[HSE] FrCsPb2F6 in Fm-3m, -0.8% biaxial strain in the (111) plane: volume per atom = 23.1 Å³ per atom